Computed values

Janus monolayer of SnS-type PbSnS2 with the SnS half above and the PbS half below, relaxed from a polar start by LDA (remark: not checked against measurements) -> lattice parameter in the armchair direction 4.090 angstrom, zigzag lattice parameter azz 4.067 angstrom, out-of-plane distance Δz between the two surface atomic planes 2.84 angstrom, ferroelectric displacement of the metal atoms in the armchair direction 0.099 angstrom, in-plane P_2D 94 pC/m, ΔV (vacuum above minus vacuum below) -0.672 V
single SiS sheet adopting the SnS crystal structure, relaxed from a polar start by PBEsol (remark: not checked against measurements; another form is lower than the polar one) -> lattice parameter in the armchair direction 4.555 angstrom, zigzag lattice parameter azz 3.313 angstrom, out-of-plane distance Δz between the two surface atomic planes 2.45 angstrom, ferroelectric displacement of the metal atoms in the armchair direction 0.716 angstrom